wurtzite AlN, calcium atom occupying an aluminum lattice site next to a hafnium atom occupying an aluminum lattice site, charge -1, spin 1/2, about C1 symmetry, nucleus: N with 4 Al at 1.87 to 1.90 Å, 3.59 Å from the atom with the most spin by HSE → smallest-magnitude principal value of the ¹⁴N hyperfine tensor 18.7 MHz, principal component of A(¹⁴N) with the second-largest magnitude 18.7 MHz, A(¹⁴N) principal value (largest in magnitude) 23.1 MHz, part of the ¹⁴N hyperfine constant a_iso due to core-electron spin polarization -0.97 MHz
beta-Si3N4, rhodium interstitial defect, charge +2, spin 1/2, about Ci symmetry, nucleus: N with 3 Si at 1.78 to 1.80 Å and 1 Rh at 2.29 Å, 2.29 Å from the atom with the most spin, mean of 2 alike, the lower in isotropic coupling's size of 2 such by HSE → smallest-magnitude principal value of the ¹⁴N hyperfine tensor 2.53 MHz, principal component of A(¹⁴N) with the second-largest magnitude 2.57 MHz, A(¹⁴N) principal value (largest in magnitude) 4.10 MHz, part of the ¹⁴N hyperfine constant a_iso due to core-electron spin polarization -0.13 MHz
hexagonal BN, beryllium atom occupying a boron lattice site next to a beryllium atom occupying a boron lattice site, at the measured lattice, charge +1, spin 3/2, about C1 symmetry, nucleus: N with 2 B at 1.46 Å and 1 Be at 1.67 Å, 2.55 Å from the atom with the most spin by HSE → smallest-magnitude principal value of the ¹⁴N hyperfine tensor -0.05 MHz, principal component of A(¹⁴N) with the second-largest magnitude -1.01 MHz, A(¹⁴N) principal value (largest in magnitude) 30.2 MHz, part of the ¹⁴N hyperfine constant a_iso due to core-electron spin polarization -10.5 MHz
wurtzite GaN (P6_3mc, #186), beryllium atom occupying a gallium lattice site next to a beryllium atom occupying a gallium lattice site, charge -1, spin 1/2, about Cs symmetry, nucleus: N with 1 Be at 1.77 Å and 2 Ga at 1.94 Å, with the most spin by HSE → smallest-magnitude principal value of the ¹⁴N hyperfine tensor -9.84 MHz, principal component of A(¹⁴N) with the second-largest magnitude -10.3 MHz, A(¹⁴N) principal value (largest in magnitude) 102 MHz, part of the ¹⁴N hyperfine constant a_iso due to core-electron spin polarization -38.0 MHz